Relaxed structures from a DFT study of these cases:
- O on N's site with added H near the interface of Al2O3 on GaN(0001)
- O on N's site near the interface of Al2O3 on GaN(0001)

They can include metastable forms and reference structures, such as a clean host or a free molecule. Learned potentials proposed many of the starting structures, and made any amorphous part.

A periodic cell (Al52Ga75H5N74O80, charge +2), relaxed in r2SCAN:
286
Lattice="11.4785 0 0 -0.4415 11.47 0 -0.3313 -0.3754 23.6772" pbc="T T T"
N 7.853 5.493 0.038
N 0.795 10.079 0.04
N 8.73 2.45 0.096
N 2.53 3.998 0.062
N 10.949 4.78 0.112
N 6.536 0.167 0.224
N 0.342 1.675 0.17
N 4.747 6.26 0.169
N 6.962 8.55 0.152
N 3.905 9.36 0.185
N 1.685 7.063 0.257
N 10.041 7.831 0.298
N 9.153 10.886 0.281
Ga 5.159 1.479 0.654
Ga 2.163 2.188 0.673
Ga 10.471 2.987 0.707
Ga 7.349 3.733 0.652
Ga 4.315 4.46 0.729
Ga 1.232 5.233 0.746
Ga 2.546 10.624 0.726
Ga 8.294 0.726 0.831
Ga 9.563 6.002 0.768
Ga 6.553 6.747 0.758
Ga 3.491 7.573 0.795
Ga 0.335 8.357 0.816
Ga 5.669 9.825 0.81
Ga 10.965 11.329 0.778
Ga 8.678 9.085 0.872
N 5.185 1.437 2.656
N 2.113 2.2 2.661
N 10.497 2.932 2.684
N 7.396 3.726 2.668
N 4.309 4.486 2.706
N 1.234 5.256 2.73
N 9.61 6.004 2.741
N 6.53 6.785 2.73
N 2.539 10.618 2.703
N 10.956 11.364 2.733
N 8.285 0.685 2.768
N 3.439 7.56 2.762
N 0.352 8.318 2.784
N 8.722 9.088 2.806
N 5.647 9.851 2.756
Ga 10.931 4.697 3.213
Ga 3.436 0.933 3.325
Ga 0.364 1.683 3.327
Ga 8.714 2.475 3.337
Ga 5.641 3.207 3.314
Ga 2.562 3.963 3.333
Ga 7.832 5.491 3.341
Ga 4.769 6.261 3.338
Ga 1.682 7.039 3.282
Ga 6.505 0.183 3.351
Ga 10.041 7.799 3.364
Ga 6.951 8.567 3.392
Ga 3.872 9.366 3.353
Ga 0.801 10.114 3.384
Ga 9.178 10.884 3.381
H 11.148 5.884 4.915
N 6.52 0.185 5.306
N 3.423 0.933 5.292
N 0.355 1.717 5.3
N 8.747 2.491 5.306
N 5.648 3.217 5.283
N 2.564 3.98 5.305
N 11.005 4.929 5.277
N 7.818 5.514 5.305
N 4.738 6.286 5.301
O 1.665 7.03 5.34
N 10.066 7.787 5.338
N 6.965 8.587 5.341
N 3.858 9.356 5.311
N 0.79 10.098 5.337
N 9.191 10.889 5.335
Ga 5.188 1.444 5.947
Ga 4.343 4.488 5.933
Ga 11.391 -0.082 5.993
Ga 8.282 0.676 5.959
Ga 2.123 2.189 5.981
Ga 10.476 2.858 6.005
Ga 7.393 3.733 5.958
Ga 6.51 6.805 5.954
Ga 3.509 7.597 5.972
Ga 0.285 8.383 6.026
Ga 8.732 9.11 5.973
Ga 5.642 9.879 5.958
Ga 2.55 10.636 5.981
Ga 1.319 5.178 6.076
Ga 9.474 6.076 6.058
N -0.07 -0.087 7.94
N 8.3 0.678 7.904
N 5.176 1.45 7.889
N 2.1 2.206 7.931
N 10.527 2.975 7.916
N 7.416 3.743 7.899
N 4.317 4.512 7.868
N 6.537 6.816 7.891
N 3.418 7.573 7.886
N 0.351 8.309 7.938
N 8.77 9.094 7.916
N 5.634 9.883 7.898
N 2.533 10.63 7.919
N 1.23 5.267 7.974
N 9.593 6.027 7.952
Ga 5.637 3.228 8.515
Ga 4.77 6.297 8.504
Ga 6.978 8.621 8.526
Ga 6.515 0.206 8.56
Ga 3.43 0.931 8.594
Ga 0.361 1.671 8.644
Ga 8.731 2.457 8.553
Ga 2.595 3.966 8.578
Ga 10.901 4.76 8.606
Ga 7.818 5.525 8.595
Ga 1.684 7.07 8.607
Ga 10.059 7.803 8.619
Ga 3.868 9.374 8.551
Ga 0.796 10.096 8.63
Ga 9.196 10.886 8.587
N 5.636 3.256 10.43
N 4.782 6.325 10.414
N 6.992 8.67 10.448
N 6.493 0.254 10.498
N 3.401 0.927 10.537
N 8.75 2.458 10.475
N 2.607 3.978 10.515
N 7.812 5.536 10.536
N 3.856 9.377 10.477
N 9.222 10.89 10.524
N 0.349 1.642 10.621
N 10.882 4.748 10.555
N 1.701 7.035 10.563
N 10.073 7.759 10.55
N 0.802 10.021 10.578
Ga 1.231 5.22 11.024
Ga 7.395 3.718 11.065
Ga 4.388 4.56 11.086
Ga 6.51 6.876 11.091
Ga 3.496 7.595 11.103
Ga 8.772 9.118 11.112
Ga 5.637 9.929 11.072
Ga 8.284 0.673 11.184
Ga 5.151 1.522 11.176
Ga 2.13 2.211 11.219
Ga 10.48 2.93 11.162
Ga 2.541 10.613 11.218
Ga 9.536 6.026 11.297
Ga 0.341 8.244 11.278
Ga -0.509 11.274 11.314
H 8.323 0.616 12.715
O 1.103 5.039 12.842
O 6.593 7.4 12.842
O 4.784 1.944 12.94
O 7.321 3.359 12.874
O 4.792 4.788 12.915
O 3.893 7.515 12.892
O 9.082 8.969 12.93
O 5.333 10.012 12.877
O 1.833 2.458 13.042
O 10.397 3.012 13.082
O 9.04 6.134 13.137
O -0.244 10.716 13.099
O 2.555 10.833 13.087
O 0.231 7.855 13.163
Al 8.15 7.68 13.683
Al 5.607 3.308 13.753
Al 0.511 3.601 13.804
Al 5.303 8.402 13.82
Al 8.727 2.904 13.899
Al 4.045 6.074 13.922
Al 4.161 10.915 13.947
Al 0.849 6.387 13.954
Al 10.575 9.209 14.091
Al 1.138 11.136 14.323
Al 2.849 2.398 14.522
O 8.662 1.33 14.752
O -0.278 5.231 14.831
O 2.445 6.196 14.756
Al 9.35 5.737 14.921
O 6.97 8.634 14.86
O 5.546 0.484 15.01
O 4.124 3.599 14.986
O 4.256 9.437 14.974
O 5.09 6.87 15.068
O 9.648 7.628 15.102
O 3.062 0.734 15.201
O 0.432 0.779 15.202
O 6.663 2.983 15.223
O 8.98 4.024 15.189
O 0.71 9.609 15.23
O 9.447 10.255 15.229
Al 10.155 0.512 15.385
O 1.371 3.145 15.356
Al 7.034 1.179 15.596
O 7.54 5.955 15.655
Al 7.963 9.653 15.952
Al 6.508 7.329 16.135
Al 7.46 4.233 16.286
Al 4.51 0.848 16.499
Al 2.444 6.51 16.5
Al 0.633 2.002 16.647
Al -0.133 5.102 16.638
O 7.257 11.106 16.569
Al 4.334 3.968 16.718
Al 4.085 9.176 16.664
O 10.329 1.493 16.838
O 0.749 6.572 16.845
O 2.614 8.226 16.85
Al 0.974 9.055 16.884
O 9.746 5.832 16.971
Al 9.616 7.616 17.025
O 7.97 8.282 17.091
O 6.149 1.456 17.21
O 3.805 2.371 17.266
O 5.912 4.536 17.354
O 3.21 5.212 17.415
O 5.336 8.068 17.356
O 10.759 8.906 17.437
O 0.05 3.604 17.52
O 3.984 10.766 17.466
O 8.495 3.834 17.777
Al 9.522 2.458 18.039
Al 7.131 0.373 18.085
O 1.518 1.415 18.137
O 1.551 9.845 18.469
Al 9.056 5.368 18.703
O 8.482 1.184 18.771
Al 3.272 2.312 18.948
O 9.692 7.22 19.016
Al 5.07 7.68 19.065
Al 10.272 9.317 19.112
Al 1.533 -0.027 19.199
Al 5.881 4.638 19.177
O 5.904 10.794 19.259
O -0.63 11.033 19.299
Al 0.307 3.471 19.383
O 2.136 3.678 19.387
Al 2.919 5.326 19.371
O 4.641 6.014 19.424
O 1.655 6.643 19.446
O 3.745 8.814 19.443
O 8.685 10.126 19.38
Al 4.092 10.655 19.362
O 10.55 2.208 19.495
O 10.688 4.955 19.495
O 3.39 0.601 19.607
Al 1.938 8.447 19.648
Al 9.862 0.505 19.681
O 4.799 3.271 19.658
O 7.52 5.211 19.704
Al -0.205 6.674 19.83
O 6.497 8.092 19.944
Al 7.111 9.686 19.867
O 0.106 8.513 20.088
O 1.576 -0.287 21.141
O 6.718 2.07 21.338
O 0.525 3.603 21.32
O 3.03 5.151 21.308
O 3.98 10.622 21.333
O 9.327 0.633 21.417
Al 5.229 2.934 21.522
O 5.796 4.762 21.541
O 2.034 8.637 21.477
O 3.41 2.282 21.559
O 8.945 3.854 21.581
Al 7.589 5.128 21.628
O 10.793 6.328 21.578
O 7.234 9.757 21.642
Al 3.164 0.454 21.659
O 8.019 6.914 21.734
Al 2.234 3.638 21.829
O 4.831 7.638 21.754
O 10.025 9.262 21.758
Al 0.471 9.584 21.753
Al 8.335 2.127 21.877
Al 10.597 4.52 21.877
Al 6.629 8.066 21.879
Al 4.474 5.894 21.972
Al 3.663 8.999 21.994
Al 9.624 7.529 22.139
Al 8.76 10.477 22.131
H 0 1.267 22.825
H 6.239 -0.239 22.879
H 1.352 6.729 22.912
N 3.092 0.505 23.647
N 5.26 2.858 23.651

A periodic cell (Al52Ga75H5N74O80, charge +1, net moment 1 μB), relaxed in r2SCAN:
286
Lattice="11.4785 0 0 -0.4415 11.47 0 -0.3313 -0.3754 23.6772" pbc="T T T"
N 7.823 5.473 0.002
N 0.808 10.113 0
N 8.734 2.46 0.098
N 2.528 3.994 0.053
N 10.963 4.75 0.054
N 6.924 8.55 0.125
N 6.533 0.169 0.221
N 0.34 1.675 0.17
N 4.753 6.253 0.16
N 1.717 7.031 0.202
N 3.894 9.357 0.174
N 9.146 10.923 0.246
N 10.038 7.826 0.407
Ga 5.152 1.48 0.659
Ga 2.16 2.188 0.682
Ga 10.479 2.984 0.744
Ga 7.331 3.716 0.663
Ga 4.308 4.455 0.734
Ga 9.544 5.867 0.706
Ga 0.455 8.382 0.722
Ga 2.556 10.639 0.73
Ga 8.284 0.747 0.84
Ga 1.22 5.216 0.757
Ga 6.549 6.741 0.76
Ga 3.504 7.564 0.803
Ga 8.586 9.178 0.809
Ga 5.643 9.835 0.818
Ga 10.962 11.337 0.778
Ga 10.047 7.785 2.6
N 5.183 1.435 2.653
N 2.108 2.196 2.658
N 10.502 2.963 2.703
N 7.389 3.722 2.665
N 4.304 4.483 2.701
N 1.219 5.257 2.723
N 9.595 5.95 2.677
N 6.532 6.782 2.722
N 0.395 8.331 2.698
N 2.536 10.618 2.698
N 10.949 11.362 2.724
N 8.287 0.684 2.769
N 3.437 7.556 2.755
N 8.694 9.11 2.751
N 5.646 9.847 2.756
Ga 3.432 0.935 3.335
Ga 0.353 1.691 3.348
Ga 5.636 3.205 3.327
Ga 2.551 3.964 3.344
Ga 4.766 6.257 3.348
Ga 1.675 7.027 3.306
Ga 6.505 0.182 3.364
Ga 8.723 2.479 3.362
Ga 10.94 4.732 3.374
Ga 7.827 5.486 3.356
Ga 6.949 8.557 3.405
Ga 3.867 9.361 3.364
Ga 0.794 10.116 3.387
Ga 9.18 10.885 3.398
H 10.081 7.832 4.561
N 6.516 0.176 5.314
N 3.423 0.931 5.296
N 0.347 1.683 5.309
N 8.737 2.466 5.32
N 5.639 3.219 5.289
N 2.537 3.988 5.308
N 10.94 4.751 5.329
N 7.851 5.509 5.307
N 4.755 6.28 5.304
O 1.657 7.042 5.328
N 6.967 8.582 5.346
N 3.857 9.349 5.317
N 0.787 10.089 5.334
N 9.182 10.87 5.344
N 10.068 7.799 5.57
Ga 4.317 4.487 5.935
Ga 11.385 -0.085 6.002
Ga 8.283 0.682 5.97
Ga 5.185 1.443 5.953
Ga 2.103 2.188 5.977
Ga 10.501 2.942 5.983
Ga 7.398 3.725 5.959
Ga 1.205 5.182 6.021
Ga 9.589 5.959 6.027
Ga 6.538 6.787 5.963
Ga 3.506 7.579 5.976
Ga 8.695 9.131 6.041
Ga 5.634 9.874 5.968
Ga 2.548 10.635 5.983
Ga 0.358 8.382 6.08
N 8.291 0.664 7.921
N 5.172 1.444 7.896
N 2.093 2.195 7.934
N 10.516 2.947 7.939
N 7.41 3.734 7.908
N 4.313 4.505 7.874
N 6.539 6.81 7.902
N 3.417 7.565 7.896
N 5.627 9.876 7.911
N 2.526 10.624 7.925
N -0.078 -0.106 7.953
N 1.213 5.26 7.958
N 9.6 6.005 7.953
N 0.357 8.306 7.984
N 8.754 9.093 7.966
Ga 5.633 3.223 8.518
Ga 4.77 6.289 8.504
Ga 6.964 8.611 8.55
Ga 6.508 0.201 8.571
Ga 3.423 0.927 8.591
Ga 0.344 1.663 8.637
Ga 8.734 2.446 8.555
Ga 2.575 3.968 8.554
Ga 10.898 4.733 8.612
Ga 7.829 5.517 8.589
Ga 1.683 7.044 8.611
Ga 10.054 7.779 8.622
Ga 3.859 9.366 8.554
Ga 9.191 10.885 8.613
Ga 0.792 10.094 8.651
N 5.628 3.245 10.443
N 4.78 6.319 10.42
N 6.479 0.254 10.516
N 3.396 0.915 10.541
N 8.74 2.447 10.49
N 2.602 3.971 10.505
N 7.808 5.528 10.543
N 6.982 8.664 10.473
N 3.85 9.372 10.485
N 0.338 1.627 10.626
N 10.876 4.736 10.573
N 1.7 7.022 10.576
N 10.065 7.748 10.562
N 0.796 10.016 10.601
N 9.214 10.887 10.552
Ga 1.226 5.206 11.02
Ga 7.391 3.71 11.064
Ga 4.378 4.554 11.077
Ga 6.507 6.866 11.099
Ga 3.493 7.588 11.102
Ga 8.769 9.11 11.118
Ga 5.626 9.928 11.078
Ga 8.272 0.668 11.2
Ga 5.131 1.52 11.189
Ga 2.117 2.203 11.19
Ga 10.474 2.919 11.162
Ga 2.535 10.605 11.225
Ga 9.533 6.013 11.298
Ga 0.337 8.231 11.273
Ga -0.513 11.271 11.329
H 8.292 0.61 12.733
O 1.109 5.02 12.845
O 7.319 3.348 12.883
O 4.806 4.791 12.911
O 6.589 7.389 12.859
O 3.904 7.524 12.896
O 9.079 8.967 12.944
O 5.331 10.021 12.887
O 4.734 1.965 12.967
O 1.837 2.434 13.019
O 10.407 2.999 13.099
O -0.248 10.715 13.122
O 2.553 10.817 13.099
O 9.037 6.13 13.152
O 0.223 7.844 13.166
Al 8.149 7.675 13.686
Al 5.615 3.318 13.755
Al 0.539 3.572 13.79
Al 5.306 8.412 13.818
Al 8.737 2.908 13.903
Al 4.064 6.076 13.91
Al 0.857 6.379 13.94
Al 4.155 10.923 13.96
Al 10.577 9.204 14.092
Al 1.143 11.107 14.336
Al 2.908 2.373 14.454
O 2.459 6.19 14.734
O 8.675 1.336 14.765
O -0.264 5.247 14.847
Al 9.363 5.739 14.923
O 6.97 8.635 14.867
O 5.566 0.489 15.009
O 4.138 3.605 14.986
O 4.27 9.444 14.983
O 5.083 6.865 15.088
O 9.633 7.629 15.117
O 3.099 0.721 15.191
O 0.464 0.758 15.234
O 6.666 2.988 15.232
O 8.973 4.035 15.192
O 0.71 9.568 15.231
O 9.455 10.268 15.241
O 1.417 3.126 15.325
Al 10.182 0.526 15.387
Al 7.047 1.188 15.597
O 7.549 5.967 15.694
Al 7.967 9.661 15.945
Al 6.505 7.338 16.142
Al 7.455 4.241 16.291
Al 4.523 0.859 16.496
Al 2.491 6.534 16.462
Al 0.672 2.038 16.633
Al -0.088 5.177 16.641
O 7.255 11.105 16.569
Al 4.324 3.971 16.714
Al 4.108 9.197 16.672
O 10.353 1.575 16.803
O 0.772 6.696 16.778
O 2.665 8.229 16.854
Al 0.962 8.932 16.863
O 9.779 5.843 16.996
Al 9.589 7.621 17.029
O 7.961 8.306 17.107
O 6.161 1.466 17.213
O 3.812 2.373 17.271
O 5.902 4.537 17.36
O 3.189 5.22 17.401
O 5.35 8.082 17.367
O 10.738 8.9 17.435
O 0.141 3.683 17.515
O 4.004 10.781 17.474
O 8.495 3.85 17.783
Al 9.502 2.463 18.025
Al 7.129 0.367 18.081
O 1.522 1.435 18.139
O 1.534 9.816 18.444
O 8.495 1.171 18.746
Al 9.06 5.375 18.717
Al 3.291 2.314 18.957
O 9.679 7.213 19.033
Al 5.066 7.68 19.066
Al 10.281 9.336 19.096
Al 1.547 -0.035 19.162
Al 5.875 4.638 19.184
O 5.917 10.788 19.261
O -0.625 11.051 19.268
Al 0.331 3.476 19.362
O 2.16 3.685 19.383
Al 2.904 5.339 19.363
O 4.626 6.013 19.407
O 1.624 6.649 19.433
O 3.745 8.818 19.44
O 8.702 10.129 19.411
Al 4.103 10.656 19.367
O 10.552 2.231 19.459
O 10.68 4.954 19.55
O 3.396 0.593 19.591
Al 1.934 8.453 19.635
Al 9.878 0.527 19.672
O 4.816 3.256 19.659
O 7.514 5.225 19.704
Al -0.23 6.694 19.865
O 6.501 8.08 19.941
Al 7.121 9.673 19.857
O 0.092 8.532 20.095
O 1.577 -0.288 21.109
O 6.724 2.064 21.334
O 0.538 3.585 21.294
O 3.016 5.162 21.301
O 3.979 10.622 21.327
O 9.339 0.651 21.4
O 3.409 2.278 21.539
Al 5.234 2.925 21.527
O 5.785 4.763 21.515
O 2.031 8.635 21.461
O 8.936 3.855 21.562
Al 7.578 5.126 21.621
O 10.784 6.347 21.614
O 7.231 9.755 21.633
Al 3.159 0.454 21.654
O 4.818 7.632 21.732
Al 0.473 9.594 21.731
Al 2.236 3.635 21.827
Al 10.601 4.509 21.819
O 8.023 6.918 21.761
O 10.017 9.243 21.798
Al 8.337 2.134 21.887
Al 6.616 8.063 21.865
Al 4.465 5.889 21.971
Al 3.657 8.998 21.989
Al 8.76 10.489 22.098
Al 9.615 7.527 22.21
H -0.011 1.282 22.825
H 6.236 -0.237 22.877
H 1.419 6.662 22.858
N 3.091 0.51 23.634
N 5.251 2.854 23.635

A periodic cell (Al52Ga75H5N74O80, charge +1, net moment 1 μB), relaxed in r2SCAN:
286
Lattice="11.4785 0 0 -0.4415 11.47 0 -0.3313 -0.3754 23.6772" pbc="T T T"
N 7.859 5.498 0.035
N 0.794 10.089 0.035
N 8.738 2.459 0.103
N 2.525 4.006 0.077
N 10.952 4.787 0.116
N 6.962 8.555 0.147
N 6.539 0.175 0.225
N 0.338 1.688 0.184
N 4.75 6.265 0.165
N 3.905 9.368 0.185
N 1.685 7.064 0.258
N 10.044 7.835 0.291
N 9.154 10.892 0.279
Ga 5.159 1.486 0.664
Ga 2.159 2.195 0.692
Ga 7.353 3.738 0.663
Ga 4.313 4.467 0.741
Ga 2.545 10.631 0.733
Ga 8.299 0.735 0.84
Ga 10.472 3.006 0.751
Ga 1.221 5.238 0.781
Ga 9.572 6.003 0.787
Ga 6.558 6.751 0.761
Ga 3.491 7.578 0.798
Ga 0.338 8.364 0.816
Ga 5.672 9.832 0.814
Ga 10.964 11.339 0.788
Ga 8.68 9.089 0.873
N 5.184 1.443 2.659
N 2.111 2.207 2.67
N 10.502 2.968 2.707
N 7.395 3.729 2.67
N 4.305 4.491 2.711
N 1.227 5.267 2.745
N 9.61 6.014 2.742
N 6.532 6.789 2.727
N 2.539 10.625 2.705
N 10.955 11.373 2.736
N 8.288 0.693 2.771
N 3.445 7.567 2.754
N 0.355 8.329 2.772
N 8.72 9.095 2.798
N 5.649 9.858 2.756
Ga 3.433 0.941 3.334
Ga 0.353 1.697 3.349
Ga 5.641 3.214 3.324
Ga 7.838 5.496 3.349
Ga 4.771 6.267 3.342
Ga 1.683 7.048 3.288
Ga 6.509 0.19 3.358
Ga 8.725 2.484 3.359
Ga 2.551 3.975 3.35
Ga 10.931 4.742 3.359
Ga 10.046 7.802 3.362
Ga 6.955 8.57 3.394
Ga 3.873 9.371 3.355
Ga 0.797 10.118 3.392
Ga 9.178 10.887 3.389
N 6.516 0.183 5.31
N 3.421 0.939 5.298
N 0.351 1.686 5.311
N 8.737 2.467 5.318
N 5.639 3.225 5.288
N 2.532 4.003 5.318
N 10.933 4.729 5.31
N 7.848 5.513 5.305
N 4.755 6.286 5.301
O 1.714 7.056 5.288
N 10.049 7.812 5.311
N 6.96 8.585 5.34
N 3.86 9.36 5.312
N 0.79 10.085 5.343
N 9.186 10.881 5.34
Ga 5.186 1.448 5.947
Ga 7.404 3.733 5.95
Ga 4.318 4.494 5.93
Ga 6.54 6.792 5.948
Ga 11.388 -0.085 5.992
Ga 8.286 0.68 5.959
Ga 2.103 2.197 5.975
Ga 10.5 2.941 5.976
Ga 1.19 5.199 6.014
Ga 9.606 6.018 5.962
Ga 3.514 7.592 5.96
Ga 0.284 8.353 6.011
Ga 8.731 9.1 5.969
Ga 5.641 9.878 5.956
Ga 2.545 10.636 5.978
H 0.001 6.553 6.778
N -0.072 -0.095 7.945
N 8.294 0.665 7.91
N 5.177 1.448 7.891
N 2.099 2.196 7.933
N 10.521 2.95 7.935
N 7.416 3.735 7.897
N 4.318 4.507 7.868
N 9.597 6.015 7.923
N 6.537 6.812 7.889
N 3.416 7.568 7.881
N 8.767 9.087 7.917
N 5.63 9.877 7.899
N 2.536 10.63 7.921
N 1.234 5.248 7.976
N 0.356 8.326 7.955
Ga 8.737 2.446 8.544
Ga 5.641 3.227 8.507
Ga 4.77 6.293 8.493
Ga 6.977 8.614 8.517
Ga 3.865 9.367 8.544
Ga 6.513 0.2 8.557
Ga 3.43 0.931 8.588
Ga 0.35 1.67 8.636
Ga 2.594 3.958 8.561
Ga 10.892 4.738 8.598
Ga 7.829 5.52 8.566
Ga 1.684 7.056 8.601
Ga 10.053 7.786 8.603
Ga 0.799 10.108 8.631
Ga 9.194 10.878 8.581
N 5.634 3.253 10.428
N 4.779 6.322 10.408
N 6.99 8.665 10.444
N 6.488 0.248 10.5
N 3.401 0.924 10.538
N 8.743 2.45 10.478
N 2.605 3.972 10.511
N 7.813 5.532 10.521
N 10.071 7.752 10.544
N 3.854 9.371 10.476
N 9.219 10.885 10.523
N 0.348 1.635 10.626
N 10.877 4.742 10.559
N 1.699 7.028 10.563
N 0.804 10.02 10.582
Ga 1.228 5.212 11.013
Ga 7.394 3.716 11.054
Ga 4.384 4.556 11.076
Ga 6.511 6.869 11.076
Ga 3.493 7.587 11.097
Ga 8.772 9.111 11.1
Ga 5.635 9.922 11.064
Ga 8.28 0.667 11.18
Ga 5.15 1.52 11.172
Ga 2.126 2.208 11.215
Ga 10.476 2.923 11.152
Ga 2.542 10.612 11.215
Ga 9.533 6.019 11.284
Ga 0.339 8.239 11.265
Ga -0.512 11.272 11.307
H 8.314 0.606 12.712
O 1.106 5.034 12.839
O 6.587 7.391 12.834
O 4.79 1.943 12.94
O 7.32 3.368 12.873
O 4.782 4.785 12.911
O 3.883 7.507 12.892
O 9.078 8.964 12.923
O 5.333 9.998 12.874
O 1.834 2.458 13.046
O 10.395 3.007 13.081
O 9.035 6.132 13.133
O -0.247 10.712 13.095
O 2.559 10.837 13.091
O 0.229 7.856 13.162
Al 5.606 3.312 13.745
Al 8.143 7.676 13.669
Al 0.507 3.598 13.797
Al 5.298 8.386 13.811
Al 8.727 2.905 13.89
Al 4.032 6.065 13.922
Al 0.842 6.384 13.944
Al 4.168 10.899 13.94
Al 10.571 9.206 14.078
Al 1.134 11.145 14.31
Al 2.842 2.407 14.529
O 8.654 1.331 14.748
O -0.287 5.234 14.825
O 2.431 6.2 14.762
Al 9.342 5.737 14.915
O 6.967 8.626 14.854
O 5.537 0.476 15.008
O 4.118 3.61 14.988
O 4.252 9.425 14.972
O 5.086 6.861 15.062
O 9.652 7.626 15.1
O 3.046 0.748 15.214
O 0.418 0.788 15.178
O 6.653 2.982 15.224
O 8.979 4.019 15.187
O 0.712 9.627 15.23
O 9.442 10.248 15.22
Al 10.145 0.505 15.372
O 1.359 3.152 15.362
Al 7.025 1.178 15.591
O 7.533 5.947 15.648
Al 7.959 9.646 15.946
Al 6.503 7.322 16.129
Al 7.461 4.227 16.288
Al 4.502 0.846 16.497
Al 2.424 6.5 16.51
Al 0.624 1.982 16.637
Al -0.155 5.072 16.631
O 7.254 11.1 16.562
Al 4.342 3.971 16.72
Al 4.073 9.166 16.662
O 10.325 1.45 16.843
O 2.591 8.224 16.849
O 0.745 6.512 16.89
Al 0.977 9.101 16.889
O 9.733 5.829 16.962
Al 9.622 7.614 17.02
O 7.971 8.275 17.084
O 6.145 1.449 17.206
O 3.81 2.375 17.269
O 5.919 4.535 17.362
O 3.226 5.219 17.416
O 5.329 8.061 17.35
O 10.767 8.907 17.434
O -0.007 3.565 17.512
O 3.976 10.761 17.46
O 8.499 3.826 17.775
Al 9.553 2.464 18.029
Al 7.141 0.376 18.081
O 1.513 1.404 18.121
O 1.555 9.861 18.474
Al 9.057 5.366 18.698
O 8.488 1.194 18.763
Al 3.283 2.322 18.954
O 9.696 7.227 19.006
Al 5.069 7.682 19.063
Al 10.267 9.31 19.114
Al 1.529 -0.017 19.206
Al 5.886 4.641 19.189
O 5.902 10.802 19.253
O -0.633 11.027 19.306
Al 0.306 3.473 19.386
O 2.13 3.682 19.355
Al 2.923 5.325 19.372
O 4.644 6.016 19.426
O 3.745 8.818 19.432
O 8.679 10.127 19.36
Al 4.088 10.66 19.358
O 10.559 2.202 19.503
O 10.698 4.962 19.466
O 1.668 6.647 19.457
O 3.391 0.61 19.603
Al 1.941 8.451 19.648
Al 9.859 0.506 19.678
O 4.799 3.276 19.662
O 7.527 5.213 19.703
Al -0.198 6.673 19.819
O 6.496 8.098 19.939
Al 7.108 9.693 19.865
O 0.111 8.511 20.081
O 1.576 -0.276 21.14
O 6.724 2.083 21.341
O 0.532 3.619 21.315
O 3.037 5.142 21.305
O 3.977 10.628 21.327
O 9.321 0.634 21.412
Al 5.233 2.941 21.538
O 5.801 4.77 21.533
O 2.035 8.651 21.474
O 3.404 2.29 21.557
O 8.955 3.859 21.578
Al 7.596 5.132 21.638
O 10.789 6.326 21.564
O 7.236 9.762 21.637
Al 3.163 0.462 21.668
O 8.019 6.921 21.727
O 4.828 7.644 21.747
O 10.024 9.265 21.744
Al 0.471 9.593 21.756
Al 8.342 2.134 21.888
Al 2.232 3.644 21.857
Al 10.603 4.522 21.899
Al 6.629 8.071 21.88
Al 4.476 5.898 21.973
Al 3.663 9.007 22
Al 9.626 7.529 22.137
Al 8.761 10.481 22.135
H -0.012 1.289 22.839
H 6.242 -0.228 22.881
H 1.35 6.716 22.913
N 5.259 2.866 23.649
N 3.091 0.513 23.65
